{"compound": "GeSc2Te4", "space_group": "I-4m2", "system": "(100) surface, 5.9 Å film", "method": "PET-MAD-S 1.6 (machine-learned potential)", "surface energy [J/m²]": 0.19}
{"compound": "pyrite-type palladium diselenide(100) surface", "system": "film thickness 6.3 Å", "method": "PW91", "remark": "doubtful: it includes the strain energy of another functional's geometry", "surface energy [J/m²]": 0.07}
{"compound": "monoclinic Al₃Co₂(100) surface", "space_group": "C2/m, no. 12", "system": "film thickness 11.1 Å", "method": "PET-OMat-S (machine-learned potential)", "surface energy [J/m²]": 1.24}
{"compound": "VNbO4", "space_group": "I-4m2", "system": "(100) surface, 7.7 Å film", "method": "PBEsol", "surface energy [J/m²]": 0.77}